Computed values

When Cs2AuBi in Cmcm is calculated with DFT (r2SCAN), the bulk modulus B is 13 GPa.

When CH3SiNO in Pnma is calculated with evGW0@r²SCAN, the theoretical direct gap E_g,dir is 9.265 eV.

We ran DFT (r2SCAN) on Sc4RhCo2Hg in R-3m (+2.4% biaxial strain in (0001), no Poisson relaxation) (remark: doubtful) and found that its ΔE vs. the undeformed cell is 14.05 meV per atom and its mean in-plane stress (negative in compression) is 5.114 GPa.

We ran DFT (r2SCAN) on germanium ditelluride (GeTe2) in Pa-3 (in the PbTe2 lattice) and found that its polycrystalline shear modulus in the Voigt-Reuss-Hill approximation is 11.77 GPa, its VRH Young's modulus is 26.63 GPa, its elastic modulus C11 is 30.55 GPa, its elastic modulus C12 is 2.80 GPa and its elastic modulus C44 is 10.54 GPa.

We ran DFT (r2SCAN) on Al4InGaP4As2 in Cm (+1.5% uniaxial strain parallel to [001]) and found that its a-axis length is 20.62 angstrom, its cell parameter along the b axis is 3.945 angstrom, its c is 6.971 angstrom, its density is 3.529 g/cc, its mean nearest-neighbour distance is 2.396 angstrom and its shortest Al nearest-neighbour distance is 2.355 angstrom.

When ZrTiPd2Cu2Al2 in P-4m2 (+0.75% uniaxial strain parallel to [001]) is calculated with r²SCAN-L, the volume is 15.2 Å3/atom.

We ran DSH on C12H12N2Te2 in P-1 and found that its theoretical direct gap E_g,dir is 3.323 eV.

When Zr3Co3Zn2Hg in Amm2 (-4.5% isotropic strain within the (001) plane) is calculated with DFT-PBEsol, the net spin moment is 0.03 μB/atom.

When magnesium orthogermanate (Mg2GeO4) in C2/m is calculated with CAM-B3LYP, the theoretical bandgap is 8.11 eV. As measured, Mg2GeO4 (spinel, Fd-3m) has an optical gap of 5.1 eV (film, spectroscopic ellipsometry).

We ran DFT-PBEsol on YbSbO4 in I41/amd and found that its Debye temperature Θ_D from the average sound velocity is 362.4 K.

We ran r²SCAN+rVV10 on Ba2MnS3 in Pnma (remark: not the ground state) and found that its net spin moment is 0.83 μB/atom.

We ran r²SCAN+D3(BJ) on NbW3S3Se5 in P3m1 (-1% biaxial strain in the (0001) plane) and found that its volume is 19.5 Å3/atom.

When Sr2AuAsO6 in C2/m is calculated with SCAN (remark: doubtful), the hole effective mass (harmonic mean over directions) is 3.103 m0.

When CaTiPb2O6 in F-43m is calculated with OFR2, the theoretical direct gap E_g,dir is 2.046 eV.

When Ag2FeCuP2O8 in P-4 (in the Ag2FeCuAs2O8 lattice) is calculated with OFR2, the density of states within about 0.4 eV of the Fermi energy is 0.194 states/eV per atom, the spin polarisation in the vicinity of the Fermi level is -89.54 % and the maximum local spin moment is 3.678 Bohr magnetons.

We ran DFT (r2SCAN) on Nb3B4 in Immm (+2% biaxial strain in (100), no Poisson relaxation) and found that its density of states within about 0.2 eV of the Fermi energy is 0.298 states/eV per atom, its ΔE vs. the undeformed cell is 17.07 meV per atom and its mean in-plane stress (negative in compression) is 12.42 GPa.

When Pb3Sn2HgS6 in C2/m is calculated with DFT (r2SCAN), the electron effective mass m* is 0.21 m0.

When Pt3ZnSb2 in Cmcm is calculated with SOGGA11, the volume is 19.5 Å3/atom.

We ran HSEsol on NiPS3 in C2/m (+2% uniaxial strain along [100]) and found that its net spin moment is 0.00 μB/atom.

When Mo2Co5Ru in Amm2 is calculated with DFT-PBEsol, the density of states within about 0.2 eV of the Fermi energy is 0.916 states/eV per atom.

When BaSr3Hf4O12 in Amm2 is calculated with DFT (r2SCAN), the theoretical bandgap is 4.50 eV.

When Li2InGaSe4 in I-42m is calculated with hybrid DFT (HSE06) (remark: doubtful: it relaxed to a cell whose proportions differ from the given one's by over 8%), the frequency of the lowest Γ-point optical mode (negative values denote imaginary frequencies) is 55.89 cm-1.

When Y2Ni5Si2 in P4/mmm is calculated with SevenNet-l3i5 (machine-learned potential), the elastic modulus C44 is 34.80 GPa, the ν_VRH is 0.384, the isotropic aggregate V_P is 4.947 km/s, the transverse wave speed c_T in a polycrystalline solid is 2.150 km/s and the Debye temperature Θ_D from the average sound velocity is 293.7 K.

When CdBi2S4 in R-3m is calculated with MS1, the theoretical direct gap E_g,dir is 1.166 eV.